First-principles data

Crystal	Symmetry	Case	Functional	Remark	Average volume per atom [A^3/atom]
TiWO4	Cmmm	-	CHGNet 0.3.0 (machine-learned potential)	doubtful: it relaxed to a cell whose proportions differ from the given one's by over 8%	11.6
In2TeS	Ima2	at 2 GPa	DFT-r2SCAN	-	27.8
Fe3NiB2	Cmcm	-1% biaxial strain in the (001) plane	DFT-r2SCAN	-	8.9
TaW2MoS8	P3m1	-1.5% uniaxial strain along [1-100]	r²SCAN+D3(BJ)	-	18.1